## rhombohedral Zr2Hf2SrLi6N8 in R-3m
r²SCAN results
magnetic moment: 0.0 μB/atom

## BaLu2Te4 in R-3m
r²SCAN+rVV10 results
magnetic moment: 0.0 μB/atom

## orthorhombic Sn2NaAs3 in Cmc21
r²SCAN+rVV10 results
magnetic moment: 0.0 μB/atom

## Ti4GeO10 in I41/a
r²SCAN results
magnetic moment: 0.0 μB/atom